Relaxed structures from a DFT study of Si2Cl6 adsorbed on fluorinated bixbyite Y2O3(111), with 3.1 bridging F per nm²

They can include metastable forms and reference structures, such as a clean host or a free molecule. Learned potentials proposed many of the starting structures, and made any amorphous part.

A slab (Cl6F12O66Si2Y48), relaxed in r2SCAN+rVV10 with the first 43 atoms held:
134
Lattice="14.9658 0 0 -7.4829 12.9608 0 0 0 30" pbc="T T F"
F 4.047 0.017 5.001
F 12.923 3.493 5
F 5.474 9.456 5.006
F 0.049 6.609 5.212
F -1.782 9.61 5.212
F 1.732 9.696 5.212
O 3.622 6.319 5.573
O -3.82 6.661 5.574
O 0.197 12.935 5.573
O 10.936 0.109 5.799
O 9.258 3.16 5.781
O 2.113 3.43 5.799
O 5.593 3.358 5.781
O 7.597 6.435 5.781
O 9.4 9.412 5.8
Y -1.974 5.538 6.064
Y 3.67 8.479 6.064
Y -1.698 11.896 6.064
Y 3.773 2.04 6.223
Y 7.346 2.067 6.154
Y 11.31 2.242 6.223
Y 9.499 5.325 6.154
Y 5.602 5.561 6.154
Y 7.366 8.671 6.223
Y 0 8.637 6.348
Y 1.764 5.469 6.401
Y -3.626 8.694 6.401
Y 1.86 11.75 6.401
Y 0.272 2.369 6.498
Y -5.563 11.536 6.499
Y 5.291 12.004 6.497
O 1.866 0.789 6.745
O 13.347 1.215 6.743
O 7.237 10.947 6.746
O 5.519 0.789 7.097
O 11.52 4.381 7.097
O -0.263 4.499 7.071
O 5.409 7.783 7.095
O 3.713 10.479 7.072
O -3.451 10.934 7.072
O -1.658 7.551 7.281
O 1.77 7.746 7.28
O -0.112 10.617 7.281
O 7.594 2.322 8.312
O 5.714 5.247 8.304
O 9.173 5.423 8.323
O 11.02 1.949 8.473
O 3.65 2.429 8.457
O 7.777 8.569 8.485
O 2.045 5.155 8.607
O -4.047 8.598 8.628
O 1.998 12.149 8.61
O 0.247 2.134 8.712
O -5.751 11.673 8.707
O 5.504 12.102 8.711
Y 2.118 0.933 9.09
Y 13.095 1.36 9.095
Y 7.239 10.657 9.089
Y 5.634 1.343 9.195
Y 10.991 4.207 9.203
Y 5.848 7.409 9.194
Y 0.01 4.319 9.286
Y -3.736 10.793 9.278
Y 3.733 10.803 9.287
Y 7.474 4.328 9.362
Y 9.133 1.198 9.459
Y 3.972 4.433 9.462
Y 1.887 7.292 9.504
Y 9.35 7.291 9.537
Y -2.091 7.676 9.499
Y 0.222 10.901 9.496
O -0.21 6.478 9.877
O 1.99 9.519 9.877
O -1.767 9.889 9.869
O 4.032 0.02 9.987
O 12.941 3.472 9.973
O 5.479 9.465 9.974
O 7.199 0.008 10.129
O 11.323 6.214 10.207
O 3.943 6.691 10.165
O 5.761 3.256 10.355
O 9.261 3.429 10.436
O 7.405 6.33 10.448
O 13.182 0.859 11.333
O 1.644 1.087 11.323
O 7.618 10.978 11.321
O 0.29 4.093 11.48
O -4.104 10.665 11.452
O 3.777 11.155 11.495
O 9.537 0.798 11.572
O 3.432 4.27 11.564
O 9.482 7.742 11.713
O 1.653 7.474 11.814
O -1.771 7.805 11.835
O 0.17 10.585 11.806
Y -0.146 6.208 12.121
Y 2.174 9.662 12.125
Y -2.01 10.009 12.122
Y -1.757 3.149 12.184
Y 5.602 9.883 12.169
Y -3.882 12.9 12.186
Y 7.483 12.954 12.255
Y 3.639 6.437 12.384
Y 0.051 12.807 12.36
Y 9.252 2.854 12.507
Y 1.948 3.078 12.543
Y 5.43 3.324 12.521
Y -3.565 6.695 12.458
Y 9.189 9.729 12.546
Y 11.318 0.13 12.581
O 7.222 2.021 12.6
Y 7.568 6.635 12.628
O -2.027 5.191 12.731
O 5.682 5.529 12.847
O 4.017 8.573 12.798
O -1.978 12.11 12.808
O 3.793 1.962 13.043
O 11.317 2.337 12.961
O 7.251 8.702 13.004
O 9.535 5.198 13.258
F -0.046 2.018 13.386
F -3.737 8.942 13.443
F 5.746 11.897 13.401
F -5.701 11.972 13.397
F 1.807 5.24 13.502
F 2.018 11.855 13.491
Si 9.592 5.089 14.891
Cl 7.817 3.644 15.017
Cl -3.62 6.438 15.294
Cl 8.294 6.628 15.592
Cl 10.215 1.388 15.739
Cl 12.868 3.332 15.719
Si 10.832 3.366 15.989
Cl 10.5 3.779 17.97

A slab (Cl6F12O66Si2Y48), relaxed in r2SCAN+rVV10 with the first 43 atoms held:
134
Lattice="14.9658 0 0 -7.4829 12.9608 0 0 0 30" pbc="T T F"
F 4.047 0.017 5.001
F 12.923 3.493 5
F 5.474 9.456 5.006
F 0.049 6.609 5.212
F -1.782 9.61 5.212
F 1.732 9.696 5.212
O 3.622 6.319 5.573
O -3.82 6.661 5.574
O 0.197 12.935 5.573
O 10.936 0.109 5.799
O 9.258 3.16 5.781
O 2.113 3.43 5.799
O 5.593 3.358 5.781
O 7.597 6.435 5.781
O 9.4 9.412 5.8
Y -1.974 5.538 6.064
Y 3.67 8.479 6.064
Y -1.698 11.896 6.064
Y 3.773 2.04 6.223
Y 7.346 2.067 6.154
Y 11.31 2.242 6.223
Y 9.499 5.325 6.154
Y 5.602 5.561 6.154
Y 7.366 8.671 6.223
Y 0 8.637 6.348
Y 1.764 5.469 6.401
Y -3.626 8.694 6.401
Y 1.86 11.75 6.401
Y 0.272 2.369 6.498
Y -5.563 11.536 6.499
Y 5.291 12.004 6.497
O 1.866 0.789 6.745
O 13.347 1.215 6.743
O 7.237 10.947 6.746
O 5.519 0.789 7.097
O 11.52 4.381 7.097
O -0.263 4.499 7.071
O 5.409 7.783 7.095
O 3.713 10.479 7.072
O -3.451 10.934 7.072
O -1.658 7.551 7.281
O 1.77 7.746 7.28
O -0.112 10.617 7.281
O 7.575 2.326 8.293
O 5.673 5.215 8.303
O 9.153 5.396 8.285
O 11.04 1.948 8.45
O 7.747 8.591 8.449
O 3.651 2.414 8.467
O 2.04 5.134 8.63
O -4.041 8.63 8.61
O 1.994 12.157 8.615
O 0.259 2.144 8.731
O -5.731 11.668 8.734
O 5.489 12.098 8.719
Y 2.108 0.944 9.073
Y 13.095 1.365 9.085
Y 7.225 10.658 9.103
Y 5.654 1.354 9.181
Y 10.985 4.214 9.178
Y 5.811 7.403 9.186
Y 7.477 4.328 9.344
Y 0.002 4.354 9.323
Y -3.71 10.752 9.306
Y 3.708 10.791 9.326
Y 9.152 1.242 9.432
Y 9.319 7.308 9.426
Y 3.965 4.406 9.507
Y 1.876 7.279 9.512
Y -2.12 7.673 9.503
Y 0.231 10.961 9.513
O -0.242 6.505 9.908
O 1.939 9.515 9.909
O -1.726 9.902 9.914
O 4.036 0.004 9.995
O 12.943 3.491 9.974
O 5.471 9.456 9.999
O 11.274 6.205 10.14
O 7.209 0.106 10.19
O 3.944 6.627 10.183
O 7.388 6.342 10.346
O 5.793 3.227 10.386
O 9.275 3.403 10.36
O 13.192 0.866 11.293
O 7.624 11.007 11.322
O 1.718 1.114 11.393
O 9.6 0.866 11.517
O 9.425 7.895 11.492
O 3.738 11.111 11.541
O 0.28 4.172 11.562
O -3.931 10.68 11.612
O 3.479 4.12 11.656
O 1.695 7.393 11.735
O -1.955 7.822 11.756
O 0.194 10.79 11.793
Y -3.992 12.845 12.073
Y -1.787 3.214 12.181
Y -0.241 6.374 12.22
Y 2.092 9.564 12.202
Y -1.814 9.911 12.205
Y 5.583 9.855 12.204
Y 14.936 0.008 12.261
Y 7.775 0.012 12.393
Y 3.634 6.416 12.408
Y -3.793 6.595 12.386
Y 11.353 0.154 12.538
Y 9.382 3.102 12.512
Y 7.637 6.617 12.495
Y 5.523 3.4 12.554
Y 9.176 9.703 12.582
Y 1.849 3.166 12.663
O 7.387 2.206 12.82
O -2.103 5.243 12.786
O 9.361 5.291 12.847
O 5.735 5.531 12.794
O 3.996 8.537 12.807
O 11.359 2.328 13.027
O 7.279 8.709 13.053
O -1.946 12.304 13.078
F -0.188 2.039 13.322
O 3.887 1.827 13.365
F 5.76 11.909 13.391
F -5.703 12.003 13.371
F 1.901 5.271 13.544
F -4.131 8.512 13.622
F 2.102 12.098 13.553
Cl 0.008 8.637 14.04
Si -2.15 12.579 14.684
Si 4.061 1.577 15.059
Cl 1.987 2.208 15.329
Cl 5.257 3.31 15.402
Cl -2.95 10.8 15.371
Cl -0.237 12.744 15.459
Cl 4.078 0.973 17.163
